Computed values

Within DFT (r2SCAN), a (2 0 3) slab of K6O5Pb2 (No. 2) (outermost layer PbO, subsurface K12Pb2O8) is found to have a surface energy of 0.38 J/m2.
The (1-20) surface of Li6Nb2O7 (P-1) (ending in Li over Li4Nb2O7, from the bulk band edges) was studied in DFT (r2SCAN), where its ionization energy equals 2.48 eV.
A (0001) slab of CsK2 (No. 194) (outermost layer Cs, subsurface K) was studied in DFT (r2SCAN), where its work function equals 2.02 eV.
Within r2SCAN+rVV10, a (10-11) slab of Ho5Sb3 (No. 193) (outermost layer half a plane of Ho, subsurface Sb) is found to have an outer atoms move out from slab middle (Ho) of -0.33 Å.
A Pb dopant on a Bi site (Pb_Bi) in alpha-Bi2O11Ti4 (in the growth that favours it most) was studied in r2SCAN with HSE06 band edges (remark: further charges may be stable), where its formation energy with Fermi level at valence band top (charge +1) equals 0.32 eV, its formation energy with Fermi level at valence band top (charge 0) equals 1.30 eV and its formation energy with Fermi level at valence band top (charge -1) equals 2.08 eV.
A (1 1 1) slab of O4ScW (No. 65) (outermost layer 2 O, subsurface ScW, from the bulk band edges) was studied in r2SCAN+U, where its ionization energy equals 5.62 eV.
A (0 0 1) slab of Fe3O12RuSr4 (No. 123) (outermost layer Sr2O2, subsurface FeRuO4) was studied in DFT (r2SCAN), where its work function equals 2.73 eV.
A (11-20) slab of MgS (No. 160) (outermost layer MgS, subsurface MgS, from the bulk band edges) was studied in hybrid DFT (HSE06), where its electron affinity equals 2.68 eV.
A (1 0 1) slab of Al2IrLaPt (No. 129) (outermost layer La, subsurface IrAl) was studied in DFT (r2SCAN), where its outer atoms move out from slab middle (La) equals -0.18 Å.
The (11-1) surface of CuAlTeSe (Cc) (ending in Cu over Se and Cu, from the bulk band edges) was studied in DFT (r2SCAN), where its electron affinity equals 3.53 eV.
Within DFT (r2SCAN), a (0 1 0) slab of Cr2Ga6Zr3 (No. 59) (outermost layer ZrGa4, subsurface Ga and, on the other side, outermost layer Ga, subsurface Zr) is found to have a mean surface energy of 1.61 J/m² and a mean tensile surface stress averaged over directions of 2.1 N/m.
Within r2SCAN with HSE06 band edges, an interstitial H atom (H_i) in As2Ba3O8 (No. 166) is found to have an emission width at 300 K (hole capture at charge -1) of 0.76 eV.
Within r2SCAN with HSE06 band edges, a H vacancy (V_H) in MgMoO4·H2O (No. 2) (site 2i at 0.42 0.91 0.81) is found to have a unpaired electrons (charge +2) of 1, a unpaired electrons (charge +1) of 0.00, a unpaired electrons (charge 0) of 1 and a unpaired electrons (charge -1) of 0.00.
A (0 1 0) slab of As4Ca3Si2 (No. 14) (outermost layer Ca2As, subsurface As, from the bulk band edges) was studied in hybrid DFT (HSE06), where its electron affinity equals 3.18 eV.
A random alloy of Co0.733Ir0.267Al (Pm-3m) was studied in DFT (r2SCAN), where its mixing energy equals 2.2 meV/atom, its interaction parameter equals 0.022 eV per shared site, its net spin moment equals 0.00 μB/atom, its density equals 8.38 g/cm³ and its volume above Vegard's law equals 1.2 %.
Within DFT (r2SCAN), a (0001) slab of B2Cr (No. 194) (outermost layer 2 B, subsurface Cr and, on the other side, outermost layer Cr, subsurface B) is found to have a mean surface energy of 3.73 J/m² and a mean tensile surface stress averaged over directions of 2.1 N/m.